{"compound": "ZnMgGe", "space_group": "P63/mmc", "method": "PET-OMat-S (machine-learned potential)", "formation enthalpy [eV/atom]": -0.07}